{"formula": "LiZnP", "sg": "F-43m", "case": "+0.75% uniaxial strain along [110]", "xc": "GW (G0W0@PBE)", "calculated minimum direct energy gap [eV]": 2.388}
{"formula": "AlGa2P3", "sg": "P3m1", "case": "+3.6% shear strain between [11-20] and [1-100]", "xc": "GGA-PBE", "calculated minimum direct energy gap [eV]": 1.614}
{"formula": "vacancy-ordered double perovskite SnCs2Br6", "xc": "HSE06@PBE", "calculated minimum direct energy gap [eV]": 2.469}
{"formula": "LaScBiAlO6", "sg": "R3", "case": "+5.4% shear strain between [11-20] and [1-100]", "xc": "GGA-PBEsol", "calculated minimum direct energy gap [eV]": 2.506}
{"formula": "Mo2S2SeTe", "sg": "P3m1", "case": "-2% biaxial strain in the (0001) plane", "xc": "HSE", "calculated minimum direct energy gap [eV]": 1.718}
{"formula": "GaSc2N3", "sg": "P-3m1", "xc": "GGA-PBE", "calculated minimum direct energy gap [eV]": 2.000}
{"formula": "Cs2SeBr6", "sg": "Fm-3m", "xc": "GW (G0W0@PBE)", "calculated minimum direct energy gap [eV]": 3.419}
{"formula": "AlGa2PAs2", "sg": "I-4m2", "case": "+3% biaxial strain in the (001) plane", "xc": "GW (G0W0@PBEsol)", "calculated minimum direct energy gap [eV]": 1.368}
{"formula": "HfZrSiO6", "sg": "P2", "case": "at 1.5 GPa", "xc": "HSE06@PBE", "calculated minimum direct energy gap [eV]": 6.497}
{"formula": "ScTaO4", "sg": "Cmmm", "xc": "GGA-PBE", "calculated minimum direct energy gap [eV]": 2.558}
{"formula": "WMo3Se2Te6", "sg": "Cm", "xc": "rev-vdW-DF2", "calculated minimum direct energy gap [eV]": 0.935}
{"formula": "Sn2S3Se", "sg": "P3m1", "xc": "GW (G0W0@PBE)", "calculated minimum direct energy gap [eV]": 1.678}
{"formula": "WSnO5", "sg": "Pm", "case": "-0.5% biaxial strain in the (001) plane", "xc": "PBE0@PBE", "calculated minimum direct energy gap [eV]": 3.390}
{"formula": "Li2KF3", "sg": "Immm", "case": "at 4.5 GPa", "xc": "HSE06+D3(BJ)", "calculated minimum direct energy gap [eV]": 9.374}
{"formula": "GaInHgTe4", "sg": "I-4", "case": "+2.25% biaxial strain in the (001) plane, other dimensions held", "xc": "HSE06@PBE", "calculated minimum direct energy gap [eV]": 1.104}
{"formula": "Al2Ga3InAs6", "sg": "P3m1", "xc": "GW (G0W0@PBE)", "calculated minimum direct energy gap [eV]": 1.044}